First-principles data

Crystal & Space group & Theory & Remark & Result \\
\hline
ordered LaAl0.25Ga0.75 & Cm & DFT-HSE06 & - & calculated band gap 0.00 eV \\
Ti2CrN (titanium chromium nitride) & R-3m & PET-OMat-S (machine-learned potential) & - & energy of formation -0.78 eV per atom \\
CsRb2AgF4 (cesium rubidium silver fluoride) & Imm2 & DFT (LDA) & - & energy of formation -2.34 eV per atom \\
ZnInGaTe4 (zinc indium gallium telluride) & I-4 & DFT-r2SCAN & doubtful & mean electron mass 0.13 electron masses \\